Simulation summary

Task: estimate the r2SCAN+rVV10 result for the etch step Br2(g) → Br (on a further H) + Br (on the site's own Ge and its neighbour Ge), with the surface's Ge-Ge (the named bond) and Ge-Ge and Ge-H parted, which frees HBr (the first reaction of Br2 near the Ge-Ge back bond of (*Ge)(*GeH)GeBr2; once the site has reacted with 1 HBr) on Ge(110) with one H on each top Ge atom (A = 1.36 nm² per surface cell).
Answer: Br···Br separation in the transition state, a bond that is broken 2.44 angstrom and lower bound on ν‡, the imaginary frequency at the saddle point 64 cm^-1